| Crystal | Case | Theory | Remark | Result |
|---|---|---|---|---|
| 2H-WSe2 (P63/mmc) with Cl on 2.08% of the Se sites (6.7×10²⁰ cm⁻³) | bulk layered crystal, periodic array of neutral dopants, at the undoped r2SCAN+rVV10 lattice, no spin-orbit coupling | r²SCAN on r²SCAN+rVV10 geometries | the same calculation in HSE06 missed its lab check | c-axis optical effective mass of the undoped host at the same electron density in the rigid-band approximation 0.534 m_0; optical effective mass normal to c of the undoped host at the same electron density in the rigid-band approximation 0.593 m_0 |
| Zn2SnO4 (P4122) doped with Al on 3.12% of the Zn sites (7.7×10²⁰ cm⁻³) | periodic supercell, dopant charge state q = 0, site next to 6 O, undoped r2SCAN cell parameters, SOC not included | DFT (r2SCAN) | the same calculation in HSE06 missed its lab check | c-axis optical effective mass of the undoped host at the same electron density in the rigid-band approximation 0.403 m_0; optical effective mass normal to c of the undoped host at the same electron density in the rigid-band approximation 0.397 m_0 |
| 2H-WSe2 (P63/mmc) with Hf on 4.17% of the W sites (6.7×10²⁰ cm⁻³) | bulk layered crystal, periodic array of neutral dopants, at the undoped r2SCAN+rVV10 lattice, no spin-orbit coupling | LAK on r²SCAN+rVV10 geometries | the same calculation in HSE06 missed its lab check | Drude optical mass parallel to c for the rigid valence bands of the undoped host with the same number of holes 1.21 m_0; hole optical effective mass perpendicular to c from the rigid bands of the pristine host at equal carrier density 0.726 m_0 |
| 2H-CdS (P6₃mc) with Cl substituting for 1.39% of the S, 2.8×10²⁰ cm⁻³ | neutral dopants in a periodic supercell, lattice constants fixed at the undoped r2SCAN+rVV10 values, without SOC | DFT (r2SCAN) | the same calculation in HSE06 missed its lab check | c-axis optical effective mass of the undoped host at the same electron density in the rigid-band approximation 0.287 m_0; optical effective mass normal to c of the undoped host at the same electron density in the rigid-band approximation 0.314 m_0 |
| Te-doped GaAlAs2 (P-4m2, 1.56% of As sites substituted, 3.4×10²⁰ cm⁻³) | ordered alloy, neutral dopants in a periodic supercell, undoped r2SCAN lattice parameters, without SOC | LAK on r²SCAN geometries | the same calculation in HSE06 missed its lab check | c-axis optical effective mass of the undoped host at the same electron density in the rigid-band approximation 0.362 m_0; optical effective mass normal to c of the undoped host at the same electron density in the rigid-band approximation 0.290 m_0 |
| Zn2SnO4 (P4122) with F replacing 3.12% of the O atoms, i.e. 1.5×10²¹ F atoms per cm³ | neutral periodic dopants (3 Zn, 1 Sn neighbours), undoped r2SCAN lattice, 1 site symmetry, no spin-orbit | HSE06 on r²SCAN geometries | this method missed its lab check; another form is close in energy, and other methods may prefer it | c-axis optical effective mass of the undoped host at the same electron density in the rigid-band approximation 0.449 m_0; optical effective mass normal to c of the undoped host at the same electron density in the rigid-band approximation 0.457 m_0 |
| Zn2SnO4 (P4122) with Ti on 12.5% of the Zn sites (3.1×10²¹ cm⁻³) | periodic array of neutral dopants, site beside 6 O, at the undoped r2SCAN lattice, no spin-orbit coupling | TASK on r²SCAN geometries | the same calculation in HSE06 missed its lab check; dopant states pin the Fermi level, so the carrier count is an estimate | c-axis optical effective mass of the undoped host at the same electron density in the rigid-band approximation 0.555 m_0; optical effective mass normal to c of the undoped host at the same electron density in the rigid-band approximation 0.545 m_0 |
| Be-doped InAlP2 (P-4m2, 3.12% of Al sites substituted, 3.4×10²⁰ cm⁻³) | ordered alloy, neutral dopants in a periodic supercell, undoped r2SCAN lattice parameters, without SOC | LAK on r²SCAN geometries | the same calculation in HSE06 missed its lab check | Drude optical mass parallel to c for the rigid valence bands of the undoped host with the same number of holes 0.749 m_0; hole optical effective mass perpendicular to c from the rigid bands of the pristine host at equal carrier density 0.591 m_0 |
| α-Ga2O3 (R-3c) with Ge on 3.12% of the Ga sites (1.3×10²¹ cm⁻³) | periodic array of neutral dopants, at the undoped r2SCAN lattice, no spin-orbit coupling | DFT (r2SCAN) | the same calculation in HSE06 missed its lab check | c-axis optical effective mass of the undoped host at the same electron density in the rigid-band approximation 0.454 m_0; optical effective mass normal to c of the undoped host at the same electron density in the rigid-band approximation 0.431 m_0 |
| Zn2SnO4 (P4122) doped with Sb on 6.25% of the Sn sites (7.7×10²⁰ cm⁻³) | neutral dopants in a periodic supercell, undoped r2SCAN lattice parameters, without SOC | DFT (r2SCAN) | the same calculation in HSE06 missed its lab check | c-axis optical effective mass of the undoped host at the same electron density in the rigid-band approximation 0.403 m_0; optical effective mass normal to c of the undoped host at the same electron density in the rigid-band approximation 0.397 m_0 |
| Sb-doped anatase TiO2 (I41/amd) with 3.12% of the Ti sites substituted (9.1×10²⁰ cm⁻³) | neutral dopants in a periodic supercell, undoped r2SCAN lattice parameters, without SOC | DFT (r2SCAN) | the same calculation in HSE06 missed its lab check | c-axis optical effective mass of the undoped host at the same electron density in the rigid-band approximation 6.14 m_0; optical effective mass normal to c of the undoped host at the same electron density in the rigid-band approximation 0.615 m_0 |
| Bi-doped Si3Ge (P-4m2, 1.04% of Si sites substituted, 3.8×10²⁰ cm⁻³) | ordered alloy, periodic neutral dopants, site beside 2 Si and 2 Ge, undoped r2SCAN lattice, site symmetry mm2, no SOC | DFT (r2SCAN) | the same calculation in HSE06 missed its lab check; another form is close in energy, and other methods may prefer it | c-axis optical effective mass of the undoped host at the same electron density in the rigid-band approximation 0.362 m_0; optical effective mass normal to c of the undoped host at the same electron density in the rigid-band approximation 0.479 m_0 |
| InAlP2 (P-4m2) with 3.12% of the P sites occupied by S (6.8×10²⁰ cm⁻³) | ordered alloy, neutral dopants in a periodic supercell, undoped r2SCAN lattice parameters, without SOC | TASK on r²SCAN geometries | the same calculation in HSE06 missed its lab check | c-axis optical effective mass of the undoped host at the same electron density in the rigid-band approximation 0.373 m_0; optical effective mass normal to c of the undoped host at the same electron density in the rigid-band approximation 0.539 m_0 |